DFT results

With PBE, we obtain for rhombohedral MnO3Y [R-3c, rhombohedral] (in the LaMnO3 lattice) a ⟨dNN⟩ of 2.085 Å and a mean bond length between the Y site and its 3 nearest neighbours of 2.250 Å.
With r2SCAN, we obtain for tetragonal OPt (remark: doubtful: two programs disagree under PBEsol) a ⟨dNN⟩ of 2.049 Å and a lattice constant c of 5.292 Å. As measured, it has a = 3.05, c = 5.35 Å (PtS type).
Calculations on orthorhombic As3Ga3InSb [Amm2, orthorhombic] (shear strain of +3% between the [010] and [100] directions) with PBEsol yield a ⟨dNN⟩ of 2.501 Å, a d_min(Ga–first shell) of 2.461 Å and a maximum first-shell Ga–neighbour separation r_max of 2.639 Å.
Calculations on trigonal PbSe3Sn2 [P-3m1, trigonal] (uniaxial strain ∥ [0001]: -4.5%, transverse dimensions constant) with PBEsol yield a ⟨dNN⟩ of 2.944 Å, a d_min(Se–first shell) of 2.933 Å and a maximum first-shell Se–neighbour separation r_max of 2.997 Å.